DFT results

With optB88-vdW, we obtain for Li₅KH₄At₂ (C222) (remark: doubtful) a hole mass (harmonic mean over directions) of 1.089 m_e.